First-principles data

| Formula | Space group | Theory | Remark | Heat of formation [eV/atom] |
|---|---|---|---|---|
| Ga2ZnCuBa | I-4m2 | DFT (r2SCAN) | - | -0.3 |
| MoNi4 | I4/m | hybrid DFT (HSE06) | - | 0.1 |
| Ni2CoCr | P4/mmm | DFT (PBEsol) | doubtful | 0.0 |
| Ga5Pd | P-62m | BEEF-vdW | - | -0.1 |
| Sn2HfSr2BaO9 | P3m1 | hybrid DFT (HSE06) | - | -2.7 |
| Ag2Lu3YO4 | Amm2 | MACE-MPA-0 (machine-learned potential) | - | -2.5 |
| LaK2CsI6 | R3 | DFT (r2SCAN) | - | -1.9 |
| HfCu2BaTe4 | I222 | rMS-RPBEl | - | -0.7 |